Calculated properties

* oxygen-vacancy–nitrogen complex near the amorphous SiO2/amorphous InGaZnO4 interface (model no. 2), 0.5 Å into the amorphous SiO2 from interface 2: HSE (remark: one site in one model) total spin moment in charge state 0 1 μB, shortest bond length of the N atom, to Si, charge state 0 1.728 Å, Q(N) from IAO analysis, charge state 0 -1.07 e, peak single-atom spin from Hirshfeld population analysis, on N, in the 0 charge state 0.76 μB